First-principles data

a-CaMgSi2O6, reaction Si-O + H2O → Si-OH + H-O of one molecule with one Si-O bond, minimum over the sampled bonds of this type
functional: PBE0-D3(BJ) on r2SCAN+rVV10 geometries
remark: the same calculation in r2SCAN+rVV10 missed its lab check on reaction energies; a learned potential made the glass; the search is unsure in glasses with a metal
reaction energy (from the free gas and the empty glass, negative if favourable): -1.01 eV

amorphous Al2O3 with 7.2 OH per nm², reaction O-H* + PH3 → O-PH2* + H2, 1.11 nm² cell
functional: r2SCAN+rVV10
remark: not checked against measurements; one patch of a glass that a learned potential made; other bonds change too; the slab has a lower form
reaction energy (from the separated reactants to the adsorbed products): -0.18 eV
reaction energy (from the separated reactants to the separated products): -0.11 eV
desorption energy of the gaseous product: 0.07 eV